DFT results

TiNiSi (P-62m), (10-10) surface, 20.9 Å film by HISS -> electronic density of states near the Fermi level (within about 0.2 eV) 0.348 states/eV per atom
TiIn, (001) film, about 10 Å thick ({10-10} on the underlying hexagonal axes), with Au for the outermost In by SOGGA -> electronic density of states near the Fermi level (within about 0.2 eV) 1.133 states/eV per atom, spin polarization P close to the Fermi level 15.25 %, largest on-site spin moment 0.930 Bohr magnetons
Hf2NbVN4 (Cm, No. 8), (010) face, 6.2 Å thick film by r2SCAN+rVV10 -> electronic density of states near the Fermi level (within about 0.2 eV) 0.385 states/eV per atom
NbRu3, thin (0001)-oriented layer, ~9 Å thick, outermost Ru replaced by Co by HSE06 (remark: doubtful) -> electronic density of states near the Fermi level (within about 0.2 eV) 0.465 states/eV per atom
MgZrPdCu (F-43m, No. 216), (110) face, 11.3 Å thick film by mBEEF (remark: doubtful) -> electronic density of states near the Fermi level (within about 0.2 eV) 0.712 states/eV per atom
La5FeAg2 (Pbam, No. 55), (010) face, 12.2 Å thick film by r2SCAN -> electronic density of states near the Fermi level (within about 0.2 eV) 0.886 states/eV per atom
Ag7Al (I4/mmm), (100) surface, 4.0 Å film by PBEsol -> electronic density of states near the Fermi level (within about 0.2 eV) 0.334 states/eV per atom
CaNi4Sb2 (P42/mnm), (100) surface, 7.5 Å film by PBEsol -> electronic density of states near the Fermi level (within about 0.2 eV) 0.814 states/eV per atom
Cu3Si (Pm-3m), (111) surface, 6.2 Å film by HSE03 -> electronic density of states near the Fermi level (within about 0.2 eV) 0.249 states/eV per atom
MnCuGa (P-6m2, No. 187), (11-20) face, 6.1 Å thick film by AM05 -> electronic density of states near the Fermi level (within about 0.2 eV) 0.662 states/eV per atom, spin polarization P close to the Fermi level -39.06 %, largest on-site spin moment 3.363 Bohr magnetons
Mg4Ag5Bi (P4/mmm), (110) surface, 9.5 Å film by HLE17 -> electronic density of states near the Fermi level (within about 0.2 eV) 0.334 states/eV per atom
Pd2Au2Bi, thin (100)-oriented layer, around 14 Å in thickness, indices relative to the ordered structure's axes, outermost Au exchanged for Cu by optPBE-vdW -> electronic density of states near the Fermi level (within about 0.2 eV) 0.510 states/eV per atom
IrIn2 (Fm-3m, No. 225), (110) face, 8.9 Å thick film by LDA (remark: doubtful) -> electronic density of states near the Fermi level (within about 0.2 eV) 0.472 states/eV per atom
Sc5Cu4Al, thin (101)-oriented layer, film thickness ~13 Å, {510}-oriented with respect to the parent cubic axes, Ag in place of the outermost Cu by r2SCAN -> electronic density of states near the Fermi level (within about 0.2 eV) 0.648 states/eV per atom, spin polarization P close to the Fermi level 0.51 %, largest on-site spin moment 0.346 Bohr magnetons
WCr, thin (001)-oriented layer, ~12 Å thick, outermost W replaced by Ta by HISS -> electronic density of states near the Fermi level (within about 0.2 eV) 0.581 states/eV per atom
CrRh3 (Pm-3m) by PBEsol -> electronic density of states near the Fermi level (within about 0.2 eV) 0.904 states/eV per atom, mean Fermi velocity ⟨vF⟩ 4.953 10⁵ m/s, spin polarization P close to the Fermi level 39.43 %, largest on-site spin moment 1.672 Bohr magnetons